## Nb₂S₅ (Pmm2, #25)
SCAN results
near-Fermi-level density of states (DOS, window half-width ≈ 0.4 eV): 0.330 states/eV per atom

## O₉SeW₂ (P4/mmm, #123), under 1.5 GPa
GGA-PBE results
remark: doubtful
near-Fermi-level density of states (DOS, window half-width ≈ 0.4 eV): 0.305 states/eV per atom